First-principles data

Within DFT-PBEsol, Sb$_2$GaN$_3$ (Cm, #8) is found to have a mean electron effective mass of 0.84 electron masses.

BaSrIn$_2$O$_5$ (Cc, #9) (+0.5% uniaxial strain along [100]) was studied in PBEsol+D3, where its mean electron effective mass equals 0.26 electron masses.

Within DFT-PBE, ordered Sc$_{0.5}$In$_{0.5}$N (Cm, #8) is found to have a mean electron effective mass of 0.19 electron masses.

Within DFT-PBE, Li$_4$AgCl$_5$ (R$\bar{3}$m, #166) (+2% uniaxial strain along [11-20]) is found to have a mean electron effective mass of 0.71 electron masses.

Within PBE+D3(BJ), HfZrS4 (P2/m) (-2% biaxial strain in the (100) plane) (remark: doubtful) is found to have a mean electron effective mass of 0.45 electron masses.

Within PBEsol+D3(BJ), HgBe$_3$S$_2$Se$_2$ (Pmm2, #25) is found to have a mean electron effective mass of 0.23 electron masses.

Within PBE+D4, ZnSiN$_2$ (R3m, #160) is found to have a mean electron effective mass of 0.27 electron masses.

AgO$_4$I (I$\bar{4}$2m, #121) was studied in SCAN (remark: doubtful: the gap is so narrow that the bands may be inverted), where its mean electron effective mass equals 0.36 electron masses.